{"formula": "orthorhombic strontium hafnium telluride (SrHfTe6)", "sg": "Amm2", "case": "2D sheet, 1L nanosheet", "xc": "PBE+D3(BJ)", "cleaving energy [J/m^2]": 0.5}
{"formula": "monoclinic tungsten molybdenum sulfide (WMo2S6)", "sg": "Cm", "case": "2D sheet, 2 monolayers", "xc": "CHGNet 0.3.0+D3(BJ) (machine-learned potential)", "cleaving energy [J/m^2]": 0.5}
{"formula": "orthorhombic lead oxide (PbO)", "sg": "Pmn2_1", "case": "2D sheet, 1L nanosheet", "xc": "PBE+D3(BJ)", "cleaving energy [J/m^2]": 0.4}
{"formula": "tetragonal Bi2OS2", "sg": "P4/nmm", "case": "2D sheet, 1L nanosheet", "xc": "rev-vdW-DF2", "cleaving energy [J/m^2]": 0.6}
{"formula": "monoclinic WMoS2Se2", "sg": "Cm", "case": "2D sheet, 2 monolayers", "xc": "PBE+D3(BJ)", "cleaving energy [J/m^2]": 0.6}
{"formula": "monoclinic InSb3Se2Te4", "sg": "Pm", "case": "2D sheet, 2 monolayers", "xc": "PBE+D3(BJ)", "cleaving energy [J/m^2]": 0.5}
{"formula": "rhombohedral GeBi2Te4", "sg": "R3m", "case": "2D sheet, 2 monolayers", "xc": "r2SCAN+rVV10", "cleaving energy [J/m^2]": 0.4}
{"formula": "trigonal IrAsI", "sg": "P3m1", "case": "2D sheet, 2 monolayers", "xc": "PBE+D3(BJ)", "cleaving energy [J/m^2]": 0.8}
{"formula": "orthorhombic BN", "sg": "Fmm2", "case": "2D sheet, 5 monolayers", "xc": "LAK", "remark": "doubtful: it includes the strain energy of another functional's geometry", "cleaving energy [J/m^2]": 0.1}
{"formula": "monoclinic NbWS2Se2", "sg": "Cm", "case": "2D sheet, 1L nanosheet", "xc": "optB88-vdW", "cleaving energy [J/m^2]": 0.5}
{"formula": "NaSbSeTe", "sg": "Pmn21", "case": "sheet, 1 layer", "xc": "LDA", "remark": "doubtful", "cleaving energy [J/m^2]": 0.5}
{"formula": "4H-NbSe2", "case": "2D sheet, 2 monolayers", "xc": "PBE+D3(BJ)", "remark": "doubtful: differences from other cells or methods may come from unequal k-meshes, smearings or other settings", "cleaving energy [J/m^2]": 0.6}
{"formula": "tetragonal tin lead oxide (SnPbO2)", "sg": "P4/nmm", "case": "2D sheet, 2 monolayers", "xc": "rev-vdW-DF2", "cleaving energy [J/m^2]": 0.4}
{"formula": "NbMoS4", "sg": "Cm", "case": "sheet, 2 layers", "xc": "PBE+D3(BJ)", "cleaving energy [J/m^2]": 0.6}
{"formula": "rhombohedral graphite (C)", "sg": "R-3m", "case": "sheet, 1 layer", "xc": "r2SCAN+rVV10", "cleaving energy [J/m^2]": 0.4}
{"formula": "monoclinic tantalum tin sulfide (TaSnS4)", "sg": "P2/m", "case": "2D sheet, 1L nanosheet", "xc": "r2SCAN+D3(BJ)-ATM", "cleaving energy [J/m^2]": 0.3}